DFT results

1. single-layer SnS/Al(111): r2SCAN+rVV10 unrelaxed interfacial cleavage energy 0.542 J/m², monolayer–substrate separation 3.026 angstrom, work function Φ of the contact 4.131 eV, VL shift on addition of the two-dimensional layer -0.142 eV
2. crystalline RhRu–a-ZrO2 interface: r2SCAN with HSE06 band edges (remark: a learned potential made the glass; doubtful) hole injection barrier 3.256 eV
3. monolayer ZrS3 on Pt(110): r2SCAN+rVV10 with HSE06 band edges (remark: the sheet didn't stay whole; this method failed a lab check: a barrier's change between two contacts, against spectra) electron injection barrier 0.38 eV, hole injection barrier 1.644 eV
4. film of tetragonal BaTe2(101) on monoclinic HfSe3(101): r2SCAN+rVV10 with HSE06 band edges valence band offset (BaTe2 relative to HfSe3) 0.50 eV, conduction band offset (BaTe2 relative to HfSe3) 0.75 eV
5. interface of GaSb with In0.1875Ga0.8125As0.25Sb0.75 on a (110) GaSb substrate: HSE06 + spin-orbit coupling conduction band offset (In0.1875Ga0.8125As0.25Sb0.75 relative to GaSb) -0.380 eV, valence band offset (GaSb relative to In0.1875Ga0.8125As0.25Sb0.75) 0.094 eV, calculated band gap Eg of GaSb 0.593 eV, calculated band gap Eg of In0.1875Ga0.8125As0.25Sb0.75 0.308 eV
6. interface between La2Sb and GaN(10-10): r2SCAN with HSE06 band edges (remark: this method failed its lab check) electron injection barrier 0.84 eV, hole injection barrier 2.31 eV
7. hcp Tl(10-10) contact to tetragonal Cu2WS4(001): r2SCAN+rVV10 with HSE06 band edges (remark: this method failed a lab check: a barrier's change between two metals on one substrate) electron injection barrier 0.30 eV, hole injection barrier 2.01 eV
8. interface of In0.375Al0.625As0.5P0.5 with AlAs0.625P0.375 on a (001) GaAs substrate: HSE06 + spin-orbit coupling conduction band offset (AlAs0.625P0.375 relative to In0.375Al0.625As0.5P0.5) -0.244 eV, valence band offset (In0.375Al0.625As0.5P0.5 relative to AlAs0.625P0.375) 0.178 eV, calculated band gap Eg of In0.375Al0.625As0.5P0.5 2.001 eV, calculated band gap Eg of AlAs0.625P0.375 1.935 eV
9. As_Si at the MoSi2(001)/Si(110) interface, 0.8·10¹⁴ at./cm²: DFT (r2SCAN) (remark: a nearly equal site gives another shift; an idealized interface; this method failed its lab check) change in n-type Schottky barrier height (doped − undoped) -0.18 eV
10. P63/mmc C(0001) on I4/mmm Bi2O2Se(112): r2SCAN+rVV10 (remark: this method failed a lab check: work of separation) work per unit area to separate the interface into two free surfaces 0.35 J/m²
11. film of tetragonal CdSiAs2(110) on hexagonal CdS(10-10): r2SCAN+rVV10 work per unit area to separate the interface into two free surfaces 0.54 J/m², closest atomic contact across the interface 2.31 angstrom, interfacial dipole -0.22 eV
12. crystalline Ni3Rh–a-ZrO2 interface, with 4.5 O/nm² at the interface: r2SCAN with HSE06 band edges (remark: a learned potential made the glass; doubtful) hole injection barrier 2.515 eV
13. film of orthorhombic Ca2Sn(100) on α-B6O(10-11): r2SCAN+rVV10 with HSE06 band edges valence band offset (Ca2Sn relative to B6O) 1.77 eV, conduction band offset (Ca2Sn relative to B6O) -0.65 eV
14. hexagonal NbAu2(11-20) contact to rhombohedral SnSb2Te4(0001): r2SCAN+rVV10 with HSE06 band edges (remark: this method failed a lab check: a barrier's change between two metals on one substrate) electron injection barrier -0.04 eV, hole injection barrier 0.26 eV
15. interface of AlAs with In0.125Ga0.875As on a (001) GaAs substrate: HSE06 + spin-orbit coupling conduction band offset (In0.125Ga0.875As relative to AlAs) -0.246 eV, valence band offset (AlAs relative to In0.125Ga0.875As) -0.636 eV, calculated band gap Eg of AlAs 1.971 eV, calculated band gap Eg of In0.125Ga0.875As 1.089 eV
16. CdS0.125Se0.875/Hg0.1875Cd0.8125Se on GaSb(001): HSE06 + spin-orbit coupling conduction band offset (Hg0.1875Cd0.8125Se relative to CdS0.125Se0.875) -0.242 eV, valence band offset (CdS0.125Se0.875 relative to Hg0.1875Cd0.8125Se) -0.155 eV, calculated band gap Eg of CdS0.125Se0.875 1.432 eV, calculated band gap Eg of Hg0.1875Cd0.8125Se 1.035 eV
17. film of hexagonal Ru(0001) on rhombohedral RhF3(01-12): r2SCAN+rVV10 closest atomic contact across the interface 1.98 angstrom, interfacial dipole -2.94 eV
18. film of cubic Mg3NF3(100) on cubic Si(100): r2SCAN+rVV10 with HSE06 band edges valence band offset (Mg3NF3 relative to Si) -3.08 eV, conduction band offset (Mg3NF3 relative to Si) 1.29 eV
19. film of fcc Co(110) on hexagonal SrAs(10-10): r2SCAN+rVV10 (remark: this method failed a lab check: work of separation) work per unit area to separate the interface into two free surfaces 2.22 J/m²
20. VSi-terminated V3Si(001)/W(110) interface: r2SCAN+rVV10 reversible work per unit area to separate the interface into two free surfaces 5.43 J/m², work of adhesion (capped at twice the metal surface energy) 5.43 J/m², angle of contact 67 degrees, equilibrium interfacial distance d0 2.12 angstrom
21. film of cubic Nb3Al2C(110) on cubic HfO2(110): r2SCAN+rVV10 closest atomic contact across the interface 1.81 angstrom, interfacial dipole 1.90 eV
22. P-1 CaGe2O5(100) on Cm ScAl3N4(010) [wurtzite (11-20)]: r2SCAN+rVV10 work per unit area to separate the interface into two free surfaces 1.77 J/m², closest atomic contact across the interface 1.76 angstrom, interfacial dipole 1.58 eV
23. interface of β-Al1.5In0.5O3 with β-Ga2O3 on a (010) β-Ga2O3 substrate: a dielectric-dependent hybrid + spin-orbit coupling conduction band offset (β-Ga2O3 relative to β-Al1.5In0.5O3) -0.812 eV, calculated band gap Eg of β-Al1.5In0.5O3 6.079 eV, calculated band gap Eg of β-Ga2O3 5.041 eV
24. YF3(001)/W(110) interface: r2SCAN+rVV10 with HSE06 band edges electron injection barrier 3.68 eV